Calculated properties

InPS4 (C2/m, monoclinic) | r²SCAN+rVV10 | In 5s PDOS per atom integrated over occupied states: 0.9 | indium 5s band centre (filled states only, valence band top at zero): -6.13 eV | In 5p PDOS per atom integrated over occupied states: 1.5 | P 3p PDOS per atom integrated over occupied states: 2.8 | S 3p PDOS per atom integrated over occupied states: 4.5 | sulfur 3p band centre (filled states only, valence band top at zero): -2.62 eV
Rh2PdSn4 (R-3m, rhombohedral) | r²SCAN | Rh 4d PDOS per atom integrated over occupied states: 8.5 | barycentre of the filled part of the Rh 4d band referenced to the Fermi energy: -2.54 eV | Pd 4d PDOS per atom integrated over occupied states: 9.3 | barycentre of the filled part of the Pd 4d band referenced to the Fermi energy: -3.31 eV | Sn 5s PDOS per atom integrated over occupied states: 1.4 | barycentre of the filled part of the Sn 5s band referenced to the Fermi energy: -7.51 eV
Bi14CrO24 (P1) | r²SCAN | Bi 6s PDOS per atom integrated over occupied states: 1.7 | bismuth 6s band centre (filled states only, valence band top at zero): -8.00 eV | Bi 6p PDOS per atom integrated over occupied states: 1.4 | bismuth 6p band centre (filled states only, valence band top at zero): -3.23 eV | Cr 3d PDOS per atom integrated over occupied states: 3.9 | chromium 3d band centre (filled states only, valence band top at zero): -4.30 eV
manganese dioxide (MnO2) (P42/m, tetragonal) | r²SCAN+U | Mn 3d PDOS per atom integrated over occupied states: 4.8 | manganese 3d band centre (filled states only, valence band top at zero): -3.94 eV | O 2p PDOS per atom integrated over occupied states: 4.9 | oxygen 2p band centre (filled states only, valence band top at zero): -2.96 eV
TaFe3 (Fm-3m, cubic) | r²SCAN | Ta 5d PDOS per atom integrated over occupied states: 4.1 | barycentre of the filled part of the Ta 5d band referenced to the Fermi energy: -2.87 eV | Fe 3d PDOS per atom integrated over occupied states: 6.8 | barycentre of the filled part of the Fe 3d band referenced to the Fermi energy: -2.43 eV
C7H5Cl5OTi (P-1, triclinic) | r²SCAN+rVV10 | Ti 3d PDOS per atom integrated over occupied states: 2.2 | titanium 3d band centre (filled states only, valence band top at zero): -2.67 eV | H 1s PDOS per atom integrated over occupied states: 0.7 | hydrogen 1s band centre (filled states only, valence band top at zero): -4.89 eV | C 2p PDOS per atom integrated over occupied states: 2.7 | carbon 2p band centre (filled states only, valence band top at zero): -4.12 eV
BeHI (Cmc21, orthorhombic) | r²SCAN+rVV10 | H 1s PDOS per atom integrated over occupied states: 1.1 | hydrogen 1s band centre (filled states only, valence band top at zero): -4.24 eV | I 5p PDOS per atom integrated over occupied states: 5.1 | iodine 5p band centre (filled states only, valence band top at zero): -1.58 eV
K3SnF9 (C2/c) | r²SCAN | K 3p PDOS per atom integrated over occupied states: 6.0 | potassium 3p band centre (filled states only, valence band top at zero): -8.82 eV | Sn 5s PDOS per atom integrated over occupied states: 0.5 | tin 5s band centre (filled states only, valence band top at zero): -4.85 eV | Sn 5p PDOS per atom integrated over occupied states: 0.7 | tin 5p band centre (filled states only, valence band top at zero): -2.58 eV
Tl3NbSe4 (I-43m, cubic) | r²SCAN+rVV10 | Tl 6s PDOS per atom integrated over occupied states: 1.9 | thallium 6s band centre (filled states only, valence band top at zero): -4.01 eV | Tl 6p PDOS per atom integrated over occupied states: 1.0 | Nb 4d PDOS per atom integrated over occupied states: 3.9 | Se 4p PDOS per atom integrated over occupied states: 4.4 | selenium 4p band centre (filled states only, valence band top at zero): -1.65 eV
Zr3Ru (P4/mmm) | r²SCAN | Zr 4d PDOS per atom integrated over occupied states: 3.1 | barycentre of the filled part of the Zr 4d band referenced to the Fermi energy: -1.64 eV | Ru 4d PDOS per atom integrated over occupied states: 7.4 | barycentre of the filled part of the Ru 4d band referenced to the Fermi energy: -2.60 eV
IrWTe4 (Cm) | r²SCAN+rVV10 | Ir 5d PDOS per atom integrated over occupied states: 7.9 | iridium 5d band centre (filled states only, valence band top at zero): -3.66 eV | W 5d PDOS per atom integrated over occupied states: 5.1 | tungsten 5d band centre (filled states only, valence band top at zero): -2.96 eV | Te 5s PDOS per atom integrated over occupied states: 1.8 | tellurium 5s band centre (filled states only, valence band top at zero): -11.91 eV
Sr3ZrTi2O9 (C2/m, monoclinic) | r²SCAN | Zr 4d PDOS per atom integrated over occupied states: 1.8 | zirconium 4d band centre (filled states only, valence band top at zero): -3.09 eV | Ti 3d PDOS per atom integrated over occupied states: 2.0 | titanium 3d band centre (filled states only, valence band top at zero): -3.07 eV | O 2p PDOS per atom integrated over occupied states: 5.1 | oxygen 2p band centre (filled states only, valence band top at zero): -1.99 eV
Ba2PuTaO6 (C2/m) | r²SCAN+U | Ta 5d PDOS per atom integrated over occupied states: 2.3 | tantalum 5d band centre (filled states only, valence band top at zero): -5.52 eV | O 2p PDOS per atom integrated over occupied states: 5.0 | oxygen 2p band centre (filled states only, valence band top at zero): -4.09 eV
LaRuAl (Pnma) | r²SCAN | La 5d PDOS per atom integrated over occupied states: 2.2 | barycentre of the filled part of the La 5d band referenced to the Fermi energy: -2.29 eV | La 4f PDOS per atom integrated over occupied states: 0.2 | barycentre of the filled part of the La 4f band referenced to the Fermi energy: -1.46 eV | Ru 4d PDOS per atom integrated over occupied states: 7.5 | barycentre of the filled part of the Ru 4d band referenced to the Fermi energy: -1.83 eV
MgAlCrO4 spinel (Imma, orthorhombic) | r²SCAN+U | Al 3p PDOS per atom integrated over occupied states: 0.6 | aluminum 3p band centre (filled states only, valence band top at zero): -4.66 eV | Cr 3d PDOS per atom integrated over occupied states: 4.1 | chromium 3d band centre (filled states only, valence band top at zero): -1.97 eV | O 2p PDOS per atom integrated over occupied states: 5.2 | oxygen 2p band centre (filled states only, valence band top at zero): -3.42 eV
La3CBr5 (P-1) | r²SCAN+rVV10 | La 5d PDOS per atom integrated over occupied states: 1.8 | lanthanum 5d band centre (filled states only, valence band top at zero): -3.80 eV | La 4f PDOS per atom integrated over occupied states: 0.2 | lanthanum 4f band centre (filled states only, valence band top at zero): -3.55 eV | C 2p PDOS per atom integrated over occupied states: 3.0 | carbon 2p band centre (filled states only, valence band top at zero): -3.93 eV